Simulation summary

With G0W0@ωB97X-D3(BJ)//ωB97X-D3(BJ), we obtain for gaseous PMe2(iPr) (name: isopropyldimethylphosphine) (remark: not checked against measurements) a BE of occupied level 13 (levels counted from the highest, degeneracies grouped) of 22.3 eV, a BE of occupied level 14 (levels counted from the highest, degeneracies grouped) of 23.4 eV and a BE of occupied level 15 (levels counted from the highest, degeneracies grouped) of 25.1 eV.

With G0W0@ωB97X-D3(BJ)//ωB97X-D3(BJ), we obtain for gaseous Cr(CO)4 (name: tetracarbonylchromium) (remark: not checked against measurements) a BE of occupied level 13 (levels counted from the highest, degeneracies grouped) of 34.7 eV.

Calculations on gaseous Cr(PF3)3 (name: tris(trifluorophosphine)chromium) with G0W0@ωB97X-D3(BJ)//ωB97X-D3(BJ) (remark: not checked against measurements; a ground state's spin is unsure) yield a BE of occupied level 13 (levels counted from the highest, degeneracies grouped) of 16.4 eV, a BE of occupied level 14 (levels counted from the highest, degeneracies grouped) of 17.1 eV, a BE of occupied level 15 (levels counted from the highest, degeneracies grouped) of 17.5 eV, a BE of occupied level 16 (levels counted from the highest, degeneracies grouped) of 18.2 eV, a BE of occupied level 17 (levels counted from the highest, degeneracies grouped) of 18.8 eV and a BE of occupied level 18 (levels counted from the highest, degeneracies grouped) of 19.3 eV.

With G0W0@ωB97X-D3(BJ)//ωB97X-D3(BJ), we obtain for gaseous SiCl2I (name: dichloroiodosilyl radical) (remark: not checked against measurements) a BE of occupied level 13 (levels counted from the highest, degeneracies grouped) of 17.4 eV, a BE of occupied level 14 (levels counted from the highest, degeneracies grouped) of 21.9 eV, a BE of occupied level 15 (levels counted from the highest, degeneracies grouped) of 25.5 eV and a BE of occupied level 16 (levels counted from the highest, degeneracies grouped) of 26.3 eV.

Calculations on gaseous RhCp(PMe3) (name: (cyclopentadienyl)(trimethylphosphine)rhodium) with G0W0@ωB97X-D3(BJ)//ωB97X-D3(BJ) (remark: not checked against measurements; a ground state's spin is unsure) yield a BE of occupied level 13 (levels counted from the highest, degeneracies grouped) of 10.8 eV, a BE of occupied level 14 (levels counted from the highest, degeneracies grouped) of 12.0 eV, a BE of occupied level 15 (levels counted from the highest, degeneracies grouped) of 12.6 eV, a BE of occupied level 16 (levels counted from the highest, degeneracies grouped) of 12.9 eV, a BE of occupied level 17 (levels counted from the highest, degeneracies grouped) of 13.2 eV and a BE of occupied level 18 (levels counted from the highest, degeneracies grouped) of 13.4 eV.

With G0W0@ωB97X-D3(BJ)//ωB97X-D3(BJ), we obtain for gaseous Mo(NtBu)Br (name: bromo(tert-butylimido)molybdenum) (remark: not checked against measurements) a BE of occupied level 13 (levels counted from the highest, degeneracies grouped) of 14.3 eV, a BE of occupied level 14 (levels counted from the highest, degeneracies grouped) of 15.6 eV, a BE of occupied level 15 (levels counted from the highest, degeneracies grouped) of 15.9 eV, a BE of occupied level 16 (levels counted from the highest, degeneracies grouped) of 18.1 eV, a BE of occupied level 17 (levels counted from the highest, degeneracies grouped) of 22.7 eV and a BE of occupied level 18 (levels counted from the highest, degeneracies grouped) of 23.0 eV.

Calculations on gaseous Si(NH2)(OMe)2 (name: amidodimethoxosilicon) with G0W0@ωB97X-D3(BJ)//ωB97X-D3(BJ) (remark: not checked against measurements) yield a BE of occupied level 13 (levels counted from the highest, degeneracies grouped) of 16.1 eV, a BE of occupied level 14 (levels counted from the highest, degeneracies grouped) of 16.2 eV, a BE of occupied level 15 (levels counted from the highest, degeneracies grouped) of 17.1 eV, a BE of occupied level 16 (levels counted from the highest, degeneracies grouped) of 17.9 eV, a BE of occupied level 17 (levels counted from the highest, degeneracies grouped) of 22.5 eV and a BE of occupied level 18 (levels counted from the highest, degeneracies grouped) of 26.9 eV.

Calculations on gaseous GeCl3(OtBu) (name: (tert-butoxy)trichlorogermane) with G0W0@ωB97X-D3(BJ)//ωB97X-D3(BJ) yield a BE of occupied level 13 (levels counted from the highest, degeneracies grouped) of 14.7 eV, a BE of occupied level 14 (levels counted from the highest, degeneracies grouped) of 14.8 eV, a BE of occupied level 15 (levels counted from the highest, degeneracies grouped) of 15.9 eV, a BE of occupied level 16 (levels counted from the highest, degeneracies grouped) of 16.4 eV, a BE of occupied level 17 (levels counted from the highest, degeneracies grouped) of 17.7 eV and a BE of occupied level 18 (levels counted from the highest, degeneracies grouped) of 19.6 eV.